Simulation summary

formula  symmetry  case  method  result
S1 Sb2 Se2  Pnma  (100)-oriented surface  r²SCAN+rVV10  ionization energy 5.32 eV
Ca1 La2 O12 Sr2 Zr3  P1  -  HSE06  theoretical band gap 5.10 eV
GeSb3S6  R3  -  r²SCAN+rVV10  spin polarisation of the current, negative for the minority spin 0.00 %; root-mean-square Fermi velocity 3.67 10⁵ m/s; lowest plasma frequency of any direction 1.86 eV; resistivity times mean free path 50.9 10⁻¹⁶ Ω m²; resistivity times mean free path, along the best axis 47.5 10⁻¹⁶ Ω m²; resistivity times mean free path, along the worst axis 52.8 10⁻¹⁶ Ω m²
V3Re  Fm-3m  (111) surface  r2SCAN  surface energy 3.29 J/m2
Rb1 Tb1 Te3 Zn1  Cmcm  -  r²SCAN+rVV10  density 5.66 g/cm³; energy above competing phases -3 meV/atom
Ag2 Ge1 S2 Te1  Cc  -  r²SCAN+rVV10  formation energy -0.18 eV/atom
Ir7 Ru3  C2/m  -  r2SCAN  bulk modulus 368 GPa
Sc5 Se4  I4/m  -  r2SCAN  root-mean-square Fermi velocity 2.23 10⁵ m/s; plasma frequency along a 1.66 eV; plasma frequency along b 1.66 eV; plasma frequency along c 2.39 eV
CaAg4Al  Cmmm  -  revTPSS  net magnetic moment 0.00 μB/atom
In3 La7 N2  Cmmm  -  r²SCAN+rVV10  volume 27.2 Å³/atom
Al2 Y3  P42/mnm  -  r2SCAN  bulk modulus 61 GPa
Al6 Co1 Ga2  P-62m  -  r2SCAN  volume 15.6 Å³/atom
AgMgInSe3  C2221  -  HSE06  theoretical band gap 1.68 eV
Ge1 Sc3  P42/n  -  G₀W₀@r²SCAN  lifetime of electrons at 2 eV by G0W0 2.8 fs; inelastic mean free path of electrons at 2 eV by G0W0 0.3 nm; inelastic mean free path of electrons at 5 eV by G0W0 0.117 nm; lifetime of holes at 2 eV by G0W0 3.3 fs; inelastic mean free path of holes at 2 eV by G0W0 0.5 nm
Ca3 Se4 Sn1  R-3m  temperature: 600, bands: hse06, carriers: electrons, doping: 19  strained cells' levels (r²SCAN, without spin-orbit coupling)  electrons' deformation potential 3.4 eV
ordered Ga0.5Al0.5Sb  R3m  -  Boltzmann equation in r²SCAN+rVV10  share of the lattice thermal conductivity that is tunnelling between modes at 300 K by the Boltzmann equation in r2SCAN 0.13 %; ratio of the best direction's lattice thermal conductivity to the worst's at 300 K by the Boltzmann equation in r2SCAN 1.09; lattice thermal conductivity in its worst direction at 300 K by the Boltzmann equation in r2SCAN 38.05 W/(m K); mean width of the phonons, as a share of their frequency, at 300 K by the Boltzmann equation in r2SCAN 0.39 %; mean lattice thermal conductivity in r2SCAN with dispersion forces at 300 K 40.2 W/(m K)